- (010) AgSrBa2 surface [Pnma, No. 62], 16.6 Å thick layer: BLYP workfunction 0.3 eV
- CoCu8 [I4/mmm], (100) surface, 11.3 Å film: LDA workfunction 4.6 eV
- (100) NbTiGe2Si2 surface [C2, No. 5], 8.5 Å thick layer: r²SCAN workfunction 4.3 eV
- (110) CuLa3 surface [P4/mmm, No. 123], 10.3 Å thick layer: HSE06 workfunction 2.7 eV
- In4PdPt2, (10-11)-cut slab, thickness ≈ 7 Å, indices referred to the ordered cell, Al substituted for the outermost In: TM workfunction 4.5 eV
- (001) Np surface [Pnma, No. 62], 3.5 Å thick layer: r²SCAN workfunction 3.1 eV
- (100) Os2GdSi2 surface [I4/mmm, No. 139], 4.1 Å thick layer: r²SCAN workfunction 4.5 eV
- Co3Ni3Cu [P63/m], (0001) surface, 10.0 Å film: LDA workfunction 5.1 eV
- VPt [P4/mmm], (101) surface, 19.8 Å film: r²SCAN workfunction 5.1 eV
- (110) ordered Zr0.6Ti0.4N surface [I4/mmm, No. 139], 8.9 Å thick layer: PBEsol workfunction 2.3 eV
- (110) AlCuIrHf surface [F-43m, No. 216], 4.4 Å thick layer: HSE06 workfunction 4.0 eV
- (101) Ga4Mn2Y surface [I4/mmm, No. 139], 4.0 Å thick layer: HSE06 workfunction 4.5 eV
- (110) GaMn2Cr surface [P4/mmm, No. 123], 8.0 Å thick layer: r²SCAN (remark: doubtful) workfunction 4.3 eV
- (001) Al8RhIr2 surface [Immm, No. 71], 5.7 Å thick layer: PBEsol workfunction 4.7 eV
- (101) NiHfY surface [P4/nmm, No. 129], 14.6 Å thick layer: PBEsol workfunction 2.9 eV
- (11-20) IrV2C surface [P63/mmc, No. 194], 7.1 Å thick layer: r2SCAN+SOC workfunction 4.2 eV